## orthorhombic IrRe (Pmma, no. 51), (1 0 0) face
r²SCAN results
surface energy γ: 3.07 J/m²

## rhombohedral AsF5 (R32, no. 155), (0001) face
r2SCAN+rVV10 results
surface energy γ: 0.09 J/m²